Simulation summary

| Compound | Space group | Method | Mean Ru Bader volume [Å^3] | Mean Pt Bader volume [Å^3] |
|---|---|---|---|---|
| RuPt4 | R-3m | r2SCAN meta-GGA | 13.3 | 15.3 |